DFT results

orthorhombic Au$_2$Cs$_5$HCl in Cmcm by r²SCAN+rVV10 -> EFG V$_{zz}$ (H) 0.10 ×10²¹ V/m², EFG asymmetry parameter η at the H site 0.05, magnitude of the H quadrupole coupling constant 0.0067 MHz, highest-frequency H NQR line 0.0051 MHz, EFG V$_{zz}$ (Cl) -0.88 ×10²¹ V/m², EFG asymmetry parameter η at the Cl site 0.00
orthorhombic W$_2$NbSi$_6$ in C222 by r²SCAN -> EFG V$_{zz}$ (Nb) -3.73 ×10²¹ V/m², EFG asymmetry parameter η at the Nb site 0.37, magnitude of the Nb quadrupole coupling constant 28.9 MHz, highest-frequency Nb NQR line 4.76 MHz, EFG V$_{zz}$ (W) -7.82 ×10²¹ V/m², EFG asymmetry parameter η at the W site 0.48
cubic Sn$_2$Tm$_2$O$_7$ in Fd$\bar{3}$m by r²SCAN -> EFG V$_{zz}$ (Sn) 11.0 ×10²¹ V/m², EFG asymmetry parameter η at the Sn site 0.00
triclinic C$_{32}$H$_{30}$N$_6$O$_6$V$_2$ in P$\bar{1}$ by r²SCAN+rVV10 -> EFG V$_{zz}$ (V) -7.59 ×10²¹ V/m², EFG asymmetry parameter η at the V site 0.91, magnitude of the V quadrupole coupling constant 9.55 MHz, highest-frequency V NQR line 1.86 MHz
tetragonal Ru$_2$CoScC in P4/mmm by r²SCAN -> EFG V$_{zz}$ (Sc) -1.31 ×10²¹ V/m², EFG asymmetry parameter η at the Sc site 0.00, magnitude of the Sc quadrupole coupling constant 6.95 MHz, highest-frequency Sc NQR line 1.49 MHz, EFG V$_{zz}$ (Co) -1.79 ×10²¹ V/m², EFG asymmetry parameter η at the Co site 0.00
hexagonal InTi$_4$SiN$_2$ in P$\bar{6}$m2 by r²SCAN -> EFG V$_{zz}$ (In) -21.3 ×10²¹ V/m², EFG asymmetry parameter η at the In site 0.00, magnitude of the In quadrupole coupling constant 397 MHz, highest-frequency In NQR line 66.2 MHz, EFG V$_{zz}$ (Si) -7.68 ×10²¹ V/m², EFG asymmetry parameter η at the Si site 0.00
Pd4Au3Bi2 in C2/m by r²SCAN -> EFG V$_{zz}$ (Bi) 22.5 ×10²¹ V/m², EFG asymmetry parameter η at the Bi site 0.01, magnitude of the Bi quadrupole coupling constant 230 MHz, highest-frequency Bi NQR line 38.3 MHz
C12H13O9Rb in P-1 by r²SCAN+rVV10 -> EFG V$_{zz}$ (Rb) 4.84 ×10²¹ V/m², EFG asymmetry parameter η at the Rb site 1, magnitude of the Rb quadrupole coupling constant 15.6 MHz, highest-frequency Rb NQR line 9.03 MHz
Ta4Ga2CN in P-3m1 by r²SCAN -> EFG V$_{zz}$ (Ga) -12.8 ×10²¹ V/m², EFG asymmetry parameter η at the Ga site 0.00, magnitude of the Ga quadrupole coupling constant 53.1 MHz, highest-frequency Ga NQR line 26.5 MHz, EFG V$_{zz}$ (C) 0.42 ×10²¹ V/m², EFG asymmetry parameter η at the C site 0.00
monoclinic La$_5$As$_4$Se in C2/m by r²SCAN+rVV10 -> EFG V$_{zz}$ (Se) 1.08 ×10²¹ V/m², EFG asymmetry parameter η at the Se site 0.48
trigonal VCu$_2$Rb$_3$Cl$_9$ in P$\bar{3}$m1 by r²SCAN+U+rVV10 -> EFG V$_{zz}$ (Cu) 0.30 ×10²¹ V/m², EFG asymmetry parameter η at the Cu site 0.00, magnitude of the Cu quadrupole coupling constant 1.59 MHz, highest-frequency Cu NQR line 0.797 MHz, EFG V$_{zz}$ (V) 7.28 ×10²¹ V/m², EFG asymmetry parameter η at the V site 0.00
orthorhombic PtLaSr in Pmmn by r²SCAN+rVV10 -> EFG V$_{zz}$ (Sr) 3.67 ×10²¹ V/m², EFG asymmetry parameter η at the Sr site 0.39, magnitude of the Sr quadrupole coupling constant 27.0 MHz, highest-frequency Sr NQR line 4.45 MHz, EFG V$_{zz}$ (La) -3.18 ×10²¹ V/m², EFG asymmetry parameter η at the La site 0.71
monoclinic RuMnLi$_3$O$_6$ in C2 by r²SCAN+U -> EFG V$_{zz}$ (Mn) 0.72 ×10²¹ V/m², EFG asymmetry parameter η at the Mn site 0.12, magnitude of the Mn quadrupole coupling constant 5.78 MHz, highest-frequency Mn NQR line 1.73 MHz, EFG V$_{zz}$ (Ru) 3.44 ×10²¹ V/m², EFG asymmetry parameter η at the Ru site 0.40
rhombohedral GdNa$_3$Cl$_6$ in R3 by r²SCAN+rVV10 -> EFG V$_{zz}$ (Gd) 0.65 ×10²¹ V/m², EFG asymmetry parameter η at the Gd site 0.00, magnitude of the Gd quadrupole coupling constant 20.1 MHz, highest-frequency Gd NQR line 10.0 MHz
Sc6AgIn5 in Cmmm by r²SCAN -> EFG V$_{zz}$ (Ag) -1.52 ×10²¹ V/m², EFG asymmetry parameter η at the Ag site 0.18
orthorhombic PdAg$_2$Cl$_2$F$_2$ in Cmce by r²SCAN -> EFG V$_{zz}$ (Ag) -4.22 ×10²¹ V/m², EFG asymmetry parameter η at the Ag site 0.70, EFG V$_{zz}$ (Cl) 10.6 ×10²¹ V/m², EFG asymmetry parameter η at the Cl site 0.94, magnitude of the Cl quadrupole coupling constant 20.9 MHz, highest-frequency Cl NQR line 11.9 MHz
hexagonal CuNiLa in P$\bar{6}$m2 by r²SCAN -> EFG V$_{zz}$ (La) -3.32 ×10²¹ V/m², EFG asymmetry parameter η at the La site 0.00, magnitude of the La quadrupole coupling constant 16.5 MHz, highest-frequency La NQR line 3.54 MHz, EFG V$_{zz}$ (Ni) 3.73 ×10²¹ V/m², EFG asymmetry parameter η at the Ni site 0.00
YMg2Rh4Sn in R-3m by r²SCAN -> EFG V$_{zz}$ (Sn) -3.58 ×10²¹ V/m², EFG asymmetry parameter η at the Sn site 0.00
rhombohedral ZnCuPdSr in R3m by r²SCAN -> EFG V$_{zz}$ (Sr) -7.56 ×10²¹ V/m², EFG asymmetry parameter η at the Sr site 0.00, magnitude of the Sr quadrupole coupling constant 55.8 MHz, highest-frequency Sr NQR line 9.29 MHz, EFG V$_{zz}$ (Pd) 8.09 ×10²¹ V/m², EFG asymmetry parameter η at the Pd site 0.00
monoclinic UKOS$_2$ in P2$_1$/m by r²SCAN+rVV10 -> EFG V$_{zz}$ (K) 1.55 ×10²¹ V/m², EFG asymmetry parameter η at the K site 0.08, magnitude of the K quadrupole coupling constant 2.26 MHz, highest-frequency K NQR line 1.13 MHz, EFG V$_{zz}$ (O) -0.96 ×10²¹ V/m², EFG asymmetry parameter η at the O site 0.06
orthorhombic C$_{10}$H$_{10}$AgClN$_4$O$_4$S in P2$_1$2$_1$2 by r²SCAN+rVV10 -> EFG V$_{zz}$ (Cl) -0.165 ×10²¹ V/m², EFG asymmetry parameter η at the Cl site 0.69, magnitude of the Cl quadrupole coupling constant 0.326 MHz, highest-frequency Cl NQR line 0.175 MHz
cubic WEuRa$_2$O$_6$ in Fm$\bar{3}$m by r²SCAN -> EFG V$_{zz}$ (Ra) 0.00 ×10²¹ V/m², EFG V$_{zz}$ (W) 0.04 ×10²¹ V/m², EFG asymmetry parameter η at the W site 0.15, EFG V$_{zz}$ (O) -0.08 ×10²¹ V/m², EFG asymmetry parameter η at the O site 0.02, magnitude of the O quadrupole coupling constant 0.050 MHz
orthorhombic CuPt$_2$Ir in Cmmm by r²SCAN -> EFG V$_{zz}$ (Cu) -1.42 ×10²¹ V/m², EFG asymmetry parameter η at the Cu site 0.02, magnitude of the Cu quadrupole coupling constant 7.58 MHz, highest-frequency Cu NQR line 3.79 MHz
hexagonal Zr$_{10}$Si$_3$Sb$_3$ in P$\bar{6}$2m by r²SCAN -> EFG V$_{zz}$ (Si) 2.63 ×10²¹ V/m², EFG asymmetry parameter η at the Si site 0.87, EFG V$_{zz}$ (Sb) 10.5 ×10²¹ V/m², EFG asymmetry parameter η at the Sb site 0.97, magnitude of the Sb quadrupole coupling constant 138 MHz, highest-frequency Sb NQR line 36.6 MHz